{"compound": "alpha-Si3N4", "space_group": "P31c, trigonal", "system": "-3.6% (0001) biaxial strain", "method": "GFN1-xTB (tight binding)", "strain energy per atom [meV atom⁻¹]": 32.83, "average of the two in-plane principal stresses (tension taken as positive) [GPa]": -12.92}
{"compound": "rutile SnO2", "space_group": "P42/mnm", "system": "+0.8% biaxial strain in the (001) plane", "method": "rigid-ion Morse (force field)", "strain energy per atom [meV atom⁻¹]": 1.951, "average of the two in-plane principal stresses (tension taken as positive) [GPa]": 3.202}
{"compound": "HfTi4CN4", "space_group": "R3m, rhombohedral", "system": "uniaxial strain ε = -1% along [11-20]", "method": "PET-MAD-S 1.6 (machine-learned potential)", "strain energy per atom [meV atom⁻¹]": 1.231, "uniaxial normal stress (compression negative) [GPa]": -3.880}
{"compound": "ZrSrTe6", "system": "2D sheet, in-plane strain: +1.5%, biaxial", "method": "PET-OMat-S (machine-learned potential)", "strain energy per atom [meV atom⁻¹]": 5.561, "mean normal membrane stress (tension positive) [N/m]": 2.388}
{"compound": "NiAs2", "space_group": "Fm-3m", "system": "+1% uniaxial strain along [110]", "method": "MACE-MPA-0 (machine-learned potential)", "strain energy per atom [meV atom⁻¹]": 0.248, "uniaxial normal stress (compression negative) [GPa]": 0.461}
{"compound": "AlIn6Sb7", "space_group": "R3, rhombohedral", "system": "-1.2% (0001) biaxial strain", "method": "PET-OMat-S (machine-learned potential)", "strain energy per atom [meV atom⁻¹]": 2.687, "average of the two in-plane principal stresses (tension taken as positive) [GPa]": -1.016}
{"compound": "ReWSSe3", "system": "2D sheet, in-plane strain: -1.5%, biaxial", "method": "MACE-MPA-0 (machine-learned potential)", "strain energy per atom [meV atom⁻¹]": 8.122, "mean normal membrane stress (tension positive) [N/m]": -2.830}
{"compound": "MoSTe", "space_group": "P-3m1, trigonal", "system": "-3% (0001) biaxial strain", "method": "PBE+D3(BJ)", "strain energy per atom [meV atom⁻¹]": 26.66, "average of the two in-plane principal stresses (tension taken as positive) [GPa]": -7.165}
{"compound": "Ag2Li7N3", "space_group": "R-3m, rhombohedral", "system": "shear strain of +3.6% between the [1-100] and [0001] directions", "method": "DFT-PBE", "strain energy per atom [meV atom⁻¹]": 1.093, "stress in shear [GPa]": 0.822}
{"compound": "Cd5PbS3Se3", "space_group": "Cm, monoclinic", "system": "shear strain of +2.25% between the [100] and [010] directions", "method": "DFT-PBEsol", "strain energy per atom [meV atom⁻¹]": 0.235, "stress in shear [GPa]": 0.119}
{"compound": "SnPbGe2Si16", "space_group": "Pm", "system": "+4.5% biaxial strain in the (001) plane", "method": "DFT-PBE", "strain energy per atom [meV atom⁻¹]": 43.22, "average of the two in-plane principal stresses (tension taken as positive) [GPa]": 6.429}
{"compound": "ordered Ge0.5Si0.5O2", "space_group": "P-421m, tetragonal", "system": "+2.4% (001) biaxial strain", "method": "rigid-ion Morse (force field)", "strain energy per atom [meV atom⁻¹]": 13.07, "average of the two in-plane principal stresses (tension taken as positive) [GPa]": 9.167}
{"compound": "ordered Ge0.25Si0.75", "space_group": "R3m, rhombohedral", "system": "(0001) in-plane biaxial strain of +4.5%, no out-of-plane cell relaxation", "method": "GFN1-xTB (tight binding)", "strain energy per atom [meV atom⁻¹]": 45.86, "average of the two in-plane principal stresses (tension taken as positive) [GPa]": 6.087}
{"compound": "W3MoO12", "space_group": "Pmm2", "system": "+1.5% uniaxial strain along [010]", "method": "DFT-PBE", "remark": "doubtful: it includes the strain energy of another functional's geometry", "strain energy per atom [meV atom⁻¹]": -0.304}
{"compound": "ordered GaAs0.5Sb0.5", "space_group": "R3m, rhombohedral", "system": "+4.5% uniaxial deformation along [0001], cell otherwise fixed", "method": "CHGNet 0.3.0 (machine-learned potential)", "strain energy per atom [meV atom⁻¹]": 8.416, "uniaxial normal stress (compression negative) [GPa]": 2.256}
{"compound": "In2GaAlO6", "space_group": "P-6m2", "system": "+3.6% biaxial strain in the (0001) plane", "method": "DFT-PBEsol", "strain energy per atom [meV atom⁻¹]": 24.86, "average of the two in-plane principal stresses (tension taken as positive) [GPa]": 9.248}
{"compound": "Hg3ZnSe2TeS", "space_group": "Pm", "system": "+1% biaxial strain in the (001) plane", "method": "Stillinger-Weber (force field)", "strain energy per atom [meV atom⁻¹]": 1.574, "average of the two in-plane principal stresses (tension taken as positive) [GPa]": 0.903}
{"compound": "ZrO2", "space_group": "P42/nmc, tetragonal", "system": "+3.6% (001) biaxial strain", "method": "vdW-DF", "strain energy per atom [meV atom⁻¹]": 45.42, "average of the two in-plane principal stresses (tension taken as positive) [GPa]": 15.94}
{"compound": "Hf4ZnSn", "space_group": "C2/m", "system": "-3% biaxial strain in the (001) plane", "method": "PET-OMat-S (machine-learned potential)", "strain energy per atom [meV atom⁻¹]": 18.77, "average of the two in-plane principal stresses (tension taken as positive) [GPa]": -4.244}
{"compound": "InGa3As4", "space_group": "Amm2", "system": "+1.5% biaxial strain in the (001) plane", "method": "GFN1-xTB (tight binding)", "strain energy per atom [meV atom⁻¹]": 2.500, "average of the two in-plane principal stresses (tension taken as positive) [GPa]": 1.081}
{"compound": "GaInS3", "space_group": "R3c, rhombohedral", "system": "-1.5% (0001) biaxial strain", "method": "SevenNet-l3i5+D3(BJ) (machine-learned potential)", "strain energy per atom [meV atom⁻¹]": 5.155, "average of the two in-plane principal stresses (tension taken as positive) [GPa]": -2.762}
{"compound": "Cd2GeSiO6", "space_group": "R3", "system": "+0.8% uniaxial strain along [0001]", "method": "PET-OMat-S (machine-learned potential)", "strain energy per atom [meV atom⁻¹]": 0.399, "uniaxial normal stress (compression negative) [GPa]": 1.447}
{"compound": "AlZr2", "space_group": "I4/mcm, tetragonal", "system": "-1% (001) biaxial strain", "method": "SevenNet-l3i5 (machine-learned potential)", "strain energy per atom [meV atom⁻¹]": 1.551, "average of the two in-plane principal stresses (tension taken as positive) [GPa]": -1.175}
{"compound": "InOBr", "space_group": "Pmmn, orthorhombic", "system": "+4.5% uniaxial deformation along [010], cell otherwise fixed", "method": "PET-OMat-S+D3(BJ) (machine-learned potential)", "strain energy per atom [meV atom⁻¹]": 12.46, "uniaxial normal stress (compression negative) [GPa]": 3.859}